tungsten incorporated on the nickel sublattice at the Σ5 (210) symmetric tilt grain boundary about [001] in CsCl-type NiAl, 2.73 solute atoms per nm² by r2SCAN (remark: the solute changed the boundary's structure) → smallest distance between an tungsten atom and any nickel atom 2.41 Å, smallest distance between an tungsten atom and any aluminum atom 2.54 Å, Bader charge of the W solute -2.10 e, dilation normal to the GB plane relative to the clean GB 0.10 Å